Calculated properties

graphene (free-standing) with a divacancy whose 4 rim atoms are N instead of C, plus one Cl atom, translocation transition state; r²SCAN+rVV10; perpendicular distance to the sheet mid-plane 0.01 Å; Cl Bader charge 0.38 e; m_Cl within the PAW augmentation sphere 0.28 μ_B; shortest distance between the guest Cl and the N atoms of the sheet 1.94 Å; greatest distance by which a membrane atom is displaced 0.92 Å; sheet deformation energy 1.30 eV
one O atom on free-standing graphene with a six-atom hole (one ring) whose 6 rim atoms are replaced by O, translocation transition state; r²SCAN+rVV10 (remark: the top is that of leaving the landing site, not of the opening itself; changing places with one of the sheet's atoms may be far easier); perpendicular distance to the sheet mid-plane 1.32 Å; O Bader charge -0.07 e; m_O within the PAW augmentation sphere 1.52 μ_B; shortest distance from the guest O to the sheet's O 2.68 Å; greatest distance by which a membrane atom is displaced 0.04 Å; sheet deformation energy 0.00 eV
one Br atom on free-standing pristine graphene, where it lands; r²SCAN+rVV10; perpendicular distance to the sheet mid-plane 3.10 Å; Br Bader charge -0.44 e; m_Br within the PAW augmentation sphere 0.34 μ_B; shortest distance between the guest Br and the C atoms of the sheet 3.10 Å; greatest distance by which a membrane atom is displaced 0.03 Å
one Cr atom on free-standing monolayer 1H-MoS2 with two S vacancies, one in each face and as close as they can be, at 2% biaxial tension, at the transition state for passing through; r²SCAN+rVV10 (remark: the top is a crossing of two electronic states); perpendicular distance from the mid-plane of the sheet 0.26 Å; Bader charge on the Cr atom 0.26 e; μ_Cr (Hirshfeld) 1.42 μ_B; M$_{tot}$ 0.0 μ_B; shortest Cr–Mo distance d$_{min}$ 2.09 Å; deformation energy of the sheet 2.31 eV
one Se atom on free-standing monolayer h-BN with a vacancy cluster of one B and its three nearest neighbours, translocation transition state; r²SCAN+rVV10 (remark: bonds of the sheet break open); perpendicular distance to the sheet mid-plane 0.01 Å; Se Bader charge -1.01 e; m_Se within the PAW augmentation sphere 0.00 μ_B; shortest distance between the guest Se and the B atoms of the sheet 1.87 Å; greatest distance by which a membrane atom is displaced 0.40 Å; sheet deformation energy 2.21 eV
one Ca atom on free-standing graphene with a divacancy whose 4 rim atoms are replaced by N and O in turn, where it lands; r²SCAN+rVV10 (remark: this method missed its lab check); perpendicular distance from the mid-plane of the sheet 1.20 Å